First-principles data

Formula	Symmetry	expt.	Functional	Formation enthalpy [eV per atom]
La$_{9}$Co$_{2}$Bi$_{9}$	I4/mmm	-	r2SCAN	-1.05
Co$_{2}$GeO$_{5}$	C2/c	-	r2SCAN+U	-1.38
MgSiO3	Pmma	MgSiO3 (enstatite, Pbca): formation enthalpy = -1548.9 kJ/mol (298 K)	r2SCAN	-2.96
Os$_{2}$HfSi	Fm-3m	-	r2SCAN+rVV10	-0.52
SbAsSe$_{4}$	Cm	-	r2SCAN+rVV10	-0.14
CrMn$_{2}$Pd	Cmcm	-	r2SCAN	-0.24
ScIn$_{2}$N$_{3}$	Cmc2$_{1}$	-	r2SCAN	-0.69
CdGeN$_{2}$	P4$_{1}$2$_{1}$2	-	r2SCAN+rVV10	-0.12
InAlSnO5	P21/c	-	r2SCAN+rVV10	-2.27
Cu$_{2}$NiO$_{3}$	P-1	-	r2SCAN+U	-0.94
Sr$_{2}$Cu$_{2}$Tc$_{2}$O$_{7}$	P1	-	r2SCAN+U	-2.00
ordered Mg$_{0.25}$Cd$_{0.75}$S	I-42m	-	r2SCAN	-1.02